First-principles data

Calculations on intact adsorbed BCl3 on Ru(0001) (clean surface) (areal coverage of 0.99 per square nanometer) with r²SCAN on r²SCAN+rVV10 geometries (remark: at best metastable, as a reacted form is lower) yield a Φ_(surface+adsorbate) of 4.76 eV.